DFT results

formula	symmetry	case	theory	remark	result
NaRbS	P42/mmc	-	PBEsol	-	softest optical mode frequency at q = 0 (negative if unstable) -47.01 cm-1
Al₂ZnPtLa	I4mm, tetragonal	in the SrPtZnAl₂ lattice	r²SCAN	-	room-temperature resistivity 23.8 μΩ cm
WCd₃N₄	I4̄2m, tetragonal	-	PET-MAD-S 1.6 (machine-learned potential)	-	B0 121 GPa
LaSrS₂F	P4/nmm, tetragonal	-	r2SCAN+SOC	-	formation energy -2.96 eV atom⁻¹
AlTiHf₂	P4/mmm, tetragonal	-	r²SCAN	-	ρλ figure of merit for basal-plane transport 13.22 10⁻¹⁶ Ω m²; product of resistivity and electron mean free path along the c direction 13.61 10⁻¹⁶ Ω m²
Sr₂NaSbO	P4/mmm, tetragonal	-	MACE-MPA-0 (machine-learned potential)	-	Hill-averaged shear modulus GH 30.95 GPa; modulus of elasticity (Hill average) 75.31 GPa; elastic stiffness constant C11 84.45 GPa; elastic stiffness constant C12 29.09 GPa; elastic stiffness constant C13 24.31 GPa; elastic stiffness constant C33 75.68 GPa
Zn₂Pb₃Se₅	R3m, rhombohedral	-	rVV10	-	volume 28.6 Å^3/atom
SnHf₂N	P6₃/mmc, hexagonal	in the Hf₂GeN lattice	r²SCAN	-	mean NN distance 2.370 Å; mean distance d_avg of the 6 nearest atoms from the Sn site 2.867 Å
Al₄Cu₄W₃Cr	I4mm, tetragonal	-	PBEsol	-	formation energy -0.09 eV atom⁻¹
WTi₂HfN₄	Pmm2, orthorhombic	-	PBEsol	-	formation energy -1.47 eV atom⁻¹
Re₂SSeTe₂	P3m1, trigonal	-	r2SCAN+D3(BJ)	doubtful	net magnetic moment μ 0.22 μB/atom
TlPdMg₄	I422, tetragonal	-	PET-OMat-S (machine-learned potential)	-	Hill-averaged shear modulus GH 12.69 GPa; modulus of elasticity (Hill average) 35.24 GPa; elastic stiffness constant C11 59.63 GPa; elastic stiffness constant C12 55.00 GPa; elastic stiffness constant C13 36.08 GPa; elastic stiffness constant C33 104.9 GPa